Q: What does SevenNet-l3i5 (machine-learned potential) give for TiGaRuIr (No. 216) (1:1 superlattice)?
A: The G_H is 40.35 GPa, the Hill-averaged Young's modulus is 114.5 GPa, the largest normal-mode wavenumber at the simulation cell's Brillouin-zone center is 182.6 cm^-1, the Hill-averaged Poisson ratio is 0.418, the aggregate compressional wave velocity V_P is 4.922 km/s and the polycrystalline transverse sound velocity is 1.843 km/s.

Q: What does MACE-MPA-0 (machine-learned potential) give for Fe₂CoPdNi₄ (No. 123) (1:1 superlattice)?
A: The G_H is 90.27 GPa, the Hill-averaged Young's modulus is 234.5 GPa, the elastic stiffness coefficient c11 is 329.1 GPa, the elastic stiffness coefficient c12 is 92.00 GPa, the elastic stiffness coefficient c13 is 155.5 GPa and the elastic stiffness coefficient c33 is 286.4 GPa.

Q: What does PET-MAD-S 1.6+D3(BJ) (machine-learned potential) give for KRbBr₂F₂ (No. 67) (2:2 superlattice)?
A: The G_H is 9.38 GPa, the Hill-averaged Young's modulus is 25.04 GPa, the Hill-averaged Poisson ratio is 0.335, the aggregate compressional wave velocity V_P is 3.238 km/s, the polycrystalline transverse sound velocity is 1.615 km/s and the θ_D^el is 185.0 K.

Q: What does SevenNet-0 (machine-learned potential) give for Zr₈TeSe₂S (No. 10) (2:2 superlattice)?
A: The G_H is 29.83 GPa, the Hill-averaged Young's modulus is 81.96 GPa, the Hill-averaged Poisson ratio is 0.374, the aggregate compressional wave velocity V_P is 4.761 km/s, the polycrystalline transverse sound velocity is 2.136 km/s and the θ_D^el is 255.3 K.

Task: estimate the PET-MAD-S 1.6 (machine-learned potential) result for Pd₃CuAgSb (No. 51) (2:2 superlattice).
Answer: G_H 36.49 GPa, Hill-averaged Young's modulus 99.47 GPa, Hill-averaged Poisson ratio 0.363, aggregate compressional wave velocity V_P 3.985 km/s, polycrystalline transverse sound velocity 1.849 km/s and θ_D^el 246.7 K

Q: What does DFT (PBEsol) give for silver gallium sulfide (AgGaS₂) (No. 115)?
A: The G_H is 22.80 GPa, the Hill-averaged Young's modulus is 61.89 GPa, the elastic stiffness coefficient c11 is 109.9 GPa, the elastic stiffness coefficient c12 is 37.90 GPa, the elastic stiffness coefficient c13 is 63.72 GPa and the elastic stiffness coefficient c33 is 105.4 GPa.
When AgGaS2 (I-42d) is measured, the shear modulus is 19 GPa and the Young's modulus is 52 GPa.

Task: estimate the MACE-MPA-0 (machine-learned potential) result for Y₄CdAuZn₂ (No. 10) (2:2 superlattice).
Answer: G_H 29.47 GPa, Hill-averaged Young's modulus 76.07 GPa, Hill-averaged Poisson ratio 0.291, aggregate compressional wave velocity V_P 3.807 km/s, polycrystalline transverse sound velocity 2.068 km/s and θ_D^el 238.2 K

Q: What does SevenNet-0 (machine-learned potential) give for VFe₂Si (No. 216)?
A: The G_H is 17.64 GPa, the Hill-averaged Young's modulus is 50.72 GPa, the elastic stiffness coefficient c11 is 143.6 GPa, the elastic stiffness coefficient c12 is 133.3 GPa, the elastic stiffness coefficient c44 is 37.55 GPa and the largest normal-mode wavenumber at the simulation cell's Brillouin-zone center is 307.5 cm^-1.

Q: What does SevenNet-l3i5 (machine-learned potential) give for Al2PBi (R-3m)?
A: The G_H is 24.69 GPa, the Hill-averaged Young's modulus is 65.94 GPa, the elastic stiffness coefficient c11 is 100.6 GPa, the elastic stiffness coefficient c12 is 46.47 GPa, the elastic stiffness coefficient c13 is 50.32 GPa and the elastic stiffness coefficient c33 is 106.8 GPa.

Q: What does EAM (force field) give for Ag₂CuNi (No. 35) (2:2 superlattice)?
A: The G_H is 30.80 GPa, the Hill-averaged Young's modulus is 84.75 GPa, the Hill-averaged Poisson ratio is 0.376, the aggregate compressional wave velocity V_P is 4.025 km/s, the polycrystalline transverse sound velocity is 1.796 km/s and the θ_D^el is 246.3 K.

Q: What does PET-MAD-S 1.6 (machine-learned potential) give for BaCuGe₂ (No. 63)?
A: The G_H is 38.99 GPa, the Hill-averaged Young's modulus is 96.09 GPa, the Hill-averaged Poisson ratio is 0.232, the aggregate compressional wave velocity V_P is 4.183 km/s, the polycrystalline transverse sound velocity is 2.470 km/s and the θ_D^el is 288.7 K.

Q: What does SevenNet-0 (machine-learned potential) give for AlB2-type yttrium diboride?
A: The G_H is 105.9 GPa, the Hill-averaged Young's modulus is 256.7 GPa, the elastic stiffness coefficient c11 is 292.1 GPa, the elastic stiffness coefficient c12 is 74.79 GPa, the elastic stiffness coefficient c13 is 87.84 GPa and the elastic stiffness coefficient c33 is 251.2 GPa.

Q: What does PET-MAD-S 1.6 (machine-learned potential) give for IrIn₄ (No. 69)?
A: The G_H is 15.08 GPa, the Hill-averaged Young's modulus is 42.39 GPa, the largest normal-mode wavenumber at the simulation cell's Brillouin-zone center is 185.4 cm^-1, the Hill-averaged Poisson ratio is 0.405, the aggregate compressional wave velocity V_P is 3.253 km/s and the polycrystalline transverse sound velocity is 1.299 km/s.

Q: What does EAM (force field) give for Ta2WFe (P4/mmm)?
A: The G_H is 76.48 GPa, the Hill-averaged Young's modulus is 201.6 GPa, the elastic stiffness coefficient c11 is 246.8 GPa, the elastic stiffness coefficient c12 is 153.8 GPa, the elastic stiffness coefficient c13 is 146.7 GPa and the elastic stiffness coefficient c33 is 270.4 GPa.

Task: estimate the SevenNet-0+D3(BJ) (machine-learned potential) result for Ga2AlInSe2S2 (P3m1) (1 + 1 superlattice).
Answer: G_H 14.82 GPa, Hill-averaged Young's modulus 37.52 GPa, elastic stiffness coefficient c11 80.59 GPa, elastic stiffness coefficient c12 30.18 GPa, elastic stiffness coefficient c13 5.89 GPa and elastic stiffness coefficient c33 31.48 GPa

Task: estimate the PET-MAD-S 1.6+D3(BJ) (machine-learned potential) result for SrY₂Se₂S₂ (No. 10) (1:1 superlattice).
Answer: G_H 31.04 GPa, Hill-averaged Young's modulus 75.85 GPa, largest normal-mode wavenumber at the simulation cell's Brillouin-zone center 278.2 cm^-1, Hill-averaged Poisson ratio 0.222, aggregate compressional wave velocity V_P 4.618 km/s and polycrystalline transverse sound velocity 2.761 km/s

Task: estimate the MACE-MPA-0+D3(BJ) (machine-learned potential) result for wurtzite gallium phosphide.
Answer: G_H 40.59 GPa, Hill-averaged Young's modulus 105.0 GPa, elastic stiffness coefficient c11 136.1 GPa, elastic stiffness coefficient c12 61.00 GPa, elastic stiffness coefficient c13 45.04 GPa and elastic stiffness coefficient c33 195.6 GPa
As measured, GaP (F-43m) has a shear modulus of 56.5 GPa and a Young's modulus of 142 GPa.

Task: estimate the GFN1-xTB (tight binding) result for Al₂AsP (No. 164) (2:2 superlattice).
Answer: G_H 25.48 GPa, Hill-averaged Young's modulus 69.42 GPa, Hill-averaged Poisson ratio 0.362, aggregate compressional wave velocity V_P 5.501 km/s, polycrystalline transverse sound velocity 2.558 km/s and θ_D^el 333.3 K

Q: What does EAM (force field) give for W₂Pt₂AlCu (No. 11) (2:2 superlattice)?
A: The G_H is 39.61 GPa, the Hill-averaged Young's modulus is 108.4 GPa, the Hill-averaged Poisson ratio is 0.369, the aggregate compressional wave velocity V_P is 3.523 km/s, the polycrystalline transverse sound velocity is 1.607 km/s and the θ_D^el is 217.2 K.

Q: What does MACE-MPA-0 (machine-learned potential) give for CoVS₃ (No. 11)?
A: The G_H is 42.82 GPa, the Hill-averaged Young's modulus is 105.7 GPa, the Hill-averaged Poisson ratio is 0.235, the aggregate compressional wave velocity V_P is 5.277 km/s, the polycrystalline transverse sound velocity is 3.107 km/s and the θ_D^el is 411.8 K.

Q: What does SevenNet-l3i5 (machine-learned potential) give for FeNi₄ (No. 87)?
A: The G_H is 75.85 GPa, the Hill-averaged Young's modulus is 198.6 GPa, the elastic stiffness coefficient c11 is 250.9 GPa, the elastic stiffness coefficient c12 is 109.9 GPa, the elastic stiffness coefficient c13 is 151.3 GPa and the elastic stiffness coefficient c33 is 234.0 GPa.

Task: estimate the MACE-MPA-0 (machine-learned potential) result for ZrCu2Ag3 (Imm2).
Answer: G_H 48.46 GPa, Hill-averaged Young's modulus 127.4 GPa, largest normal-mode wavenumber at the simulation cell's Brillouin-zone center 276.5 cm^-1, Hill-averaged Poisson ratio 0.315, aggregate compressional wave velocity V_P 4.451 km/s and polycrystalline transverse sound velocity 2.313 km/s

Q: What does PET-OMat-S (machine-learned potential) give for Pb2Si5Ge5 (Pm) (1 + 1 superlattice)?
A: The G_H is 35.21 GPa, the Hill-averaged Young's modulus is 87.20 GPa, the largest normal-mode wavenumber at the simulation cell's Brillouin-zone center is 455.7 cm^-1, the Hill-averaged Poisson ratio is 0.238, the aggregate compressional wave velocity V_P is 4.484 km/s and the polycrystalline transverse sound velocity is 2.629 km/s.

Task: estimate the SevenNet-l3i5 (machine-learned potential) result for SrRhNiBiSb (P4/nmm) (1 + 1 superlattice).
Answer: G_H 19.73 GPa, Hill-averaged Young's modulus 54.24 GPa, elastic stiffness coefficient c11 108.2 GPa, elastic stiffness coefficient c12 54.14 GPa, elastic stiffness coefficient c13 58.17 GPa and elastic stiffness coefficient c33 91.06 GPa

Q: What does MACE-MPA-0 (machine-learned potential) give for Sr₂FeCuO₄ (No. 12) (2:2 superlattice) (remark: not the ground state; doubtful: it relaxed to a cell whose proportions differ from the given one's by over 8%)?
A: The G_H is 37.82 GPa, the Hill-averaged Young's modulus is 98.78 GPa, the Hill-averaged Poisson ratio is 0.306, the aggregate compressional wave velocity V_P is 5.239 km/s, the polycrystalline transverse sound velocity is 2.771 km/s and the θ_D^el is 373.0 K.

Q: What does PET-OMat-S (machine-learned potential) give for LaPd2SbP (P4/nmm)?
A: The G_H is 32.93 GPa, the Hill-averaged Young's modulus is 89.31 GPa, the elastic stiffness coefficient c11 is 146.9 GPa, the elastic stiffness coefficient c12 is 82.51 GPa, the elastic stiffness coefficient c13 is 78.61 GPa and the elastic stiffness coefficient c33 is 157.3 GPa.

Q: What does PET-OMat-S (machine-learned potential) give for HfZrAg2Sn4 (P4mm)?
A: The G_H is 38.34 GPa, the Hill-averaged Young's modulus is 100.0 GPa, the elastic stiffness coefficient c11 is 124.6 GPa, the elastic stiffness coefficient c12 is 75.61 GPa, the elastic stiffness coefficient c13 is 65.04 GPa and the elastic stiffness coefficient c33 is 110.1 GPa.

Q: What does PET-OMAD-S (machine-learned potential) give for Y₄PdAuPb₂ (No. 6) (1:1 superlattice)?
A: The G_H is 29.65 GPa, the Hill-averaged Young's modulus is 77.84 GPa, the largest normal-mode wavenumber at the simulation cell's Brillouin-zone center is 161.4 cm^-1, the Hill-averaged Poisson ratio is 0.313, the aggregate compressional wave velocity V_P is 3.511 km/s and the polycrystalline transverse sound velocity is 1.833 km/s.

Task: estimate the SevenNet-l3i5 (machine-learned potential) result for Ba₂Sr₂AgAuO₄F₂ (No. 12) (4:4 superlattice).
Answer: G_H 11.16 GPa, Hill-averaged Young's modulus 30.64 GPa, Hill-averaged Poisson ratio 0.372, aggregate compressional wave velocity V_P 3.172 km/s, polycrystalline transverse sound velocity 1.431 km/s and θ_D^el 172.1 K

Task: estimate the PET-OMat-S (machine-learned potential) result for CsScCdS₃ (No. 63).
Answer: G_H 15.78 GPa, Hill-averaged Young's modulus 39.64 GPa, largest normal-mode wavenumber at the simulation cell's Brillouin-zone center 316.0 cm^-1, Hill-averaged Poisson ratio 0.256, aggregate compressional wave velocity V_P 3.523 km/s and polycrystalline transverse sound velocity 2.018 km/s

Q: What does SevenNet-l3i5 (machine-learned potential) give for Yb₄Bi₂O (No. 139)?
A: The G_H is 23.20 GPa, the Hill-averaged Young's modulus is 60.73 GPa, the elastic stiffness coefficient c11 is 94.62 GPa, the elastic stiffness coefficient c12 is 37.62 GPa, the elastic stiffness coefficient c13 is 30.49 GPa and the elastic stiffness coefficient c33 is 90.82 GPa.

Q: What does PET-OMAD-S+D3(BJ) (machine-learned potential) give for SiGeS₄ (No. 164) (1:1 superlattice)?
A: The G_H is 33.55 GPa, the Hill-averaged Young's modulus is 83.61 GPa, the elastic stiffness coefficient c11 is 183.9 GPa, the elastic stiffness coefficient c12 is 52.32 GPa, the elastic stiffness coefficient c13 is 15.61 GPa and the elastic stiffness coefficient c33 is 55.30 GPa.